## RbSb [P212121], (100) surface, 10.8 Å film
vdW-DF-cx results
electron affinity: 2.47 eV

## tetragonal SrCa2Ga2 [P4/mbm, no. 127], La(Sr), 1 out of 6
DFT-PBEsol results
electronic density of states near the Fermi level (within about 0.4 eV): 0.813 states/eV per atom

## La9In3C2 [P-3m1], neutral N interstitial, 28-atom cell, from the pure elements
OFR2 results
remark: doubtful: it includes the strain energy of another functional's geometry
defect formation enthalpy ΔHf: -3.60 eV

## NaBa4B3N6 [Im-3m], Y substituting for Ba, 1 in 16
hybrid DFT (HSE06) results
remark: doubtful: the k-mesh, or the interpolation on it, may be too coarse
computed largest eigenvalue gap in the neighborhood of the Fermi level: 3.078 eV

## hexagonal YNi2Zn3 [P6/mmm, no. 191], Lu(Y), 1 out of 6
DFT (r2SCAN) results
cell length a: 5.081 Å
c lattice constant: 4.016 Å
mean dopant–neighbour distance over the 18 closest atoms: 3.124 Å
relative variation of the volume per atom: -0.471 %

## rhombohedral Pd3AuBi2Sb6 [R-3, no. 148]
rev-vdW-DF2 results
electronic density of states near the Fermi level (within about 0.4 eV): 0.425 states/eV per atom

## MnAl4 [I4/m], (110) surface, 13.2 Å film
TASK results
electronic density of states near the Fermi level (within about 0.2 eV): 0.407 states/eV per atom
spin polarisation of the electronic states near the Fermi level: -15.80 %
maximum site-projected spin moment: 3.366 μB

## triclinic Hf2ZrTiAsS7 [P1, no. 1], small pair separation
TM results
remark: doubtful: it includes the strain energy of another functional's geometry
pair interaction energy E_int (negative values indicate attraction): -1.269 eV